First-principles data

Formula; Case; Method; Remark; ⁷¹Ga quadrupolar coupling constant C_Q [MHz]
amorphous gallium zinc oxide with an atomic Ga:Zn ratio of 1:5; "Ga atom (bonded to 4 O; 2.97 Å from the defect) at an O vacancy holding one H (charge +1; as H on metal; the missing O was bonded to 4 Zn; nearest metals Zn at 1.7 Å, Zn at 2.1 Å, Zn at 2.7 Å, Zn at 2.7 Å and Ga at 3.2 Å)"; HSE06 on r2SCAN geometries; "such values missed their lab check; a learned potential made the glass; the sign means little, as η is near 1"; 18.3